crystal  space group  functional  remark  ΔH_mix relative to PdSnSe4 (P21/c) and PdSnTe4 (P21/c) [meV/atom]
Pd2Sn2Te7Se  P1, triclinic  MS-B86bl  doubtful: it includes the strain energy of another functional's geometry  1.929